We ran r²SCAN+rVV10 on a single Cu adatom on the Ru(0001) surface alloy with 25 at.% Ti in the outermost layer (remark: the added element's arrangement is assumed) and found that its minimum adatom–Ru distance at the TS of the lowest-barrier hop is 2.37 Å, its height h at the TS of the most favorable hop, above the top atom of the clean surface is 1.90 Å, its Bader partial charge at the lowest-barrier hop's transition state is -0.11 e and its absolute Hirshfeld spin moment of the adatom at the saddle point of the easiest hop is 0.00 μ_B.